DFT results

According to HSE06 on r2SCAN geometries, an O atom (bonded to 1 In, 1 Ga and 1 Zn; 3.65 Å from the defect) at interstitial H (charge -1; as H on metal; nearest metals Ga at 1.5 Å, Ga at 3.6 Å, Ga at 3.6 Å and Zn at 3.9 Å) in amorphous InGaZnO$_{4}$ with a low mass density of 4.75 g cm⁻³ (remark: such values missed their lab check; a learned potential made the glass; usually not the lowest form at this charge) has a nuclear quadrupole coupling constant C_Q of ¹⁷O of 4.51 MHz.